Computed values

* Pt4Rh4V [I4/mmm, #139], (110) facet, d_slab = 17.3 Å: DFT (PBEsol) E_vac − EF 5.27 eV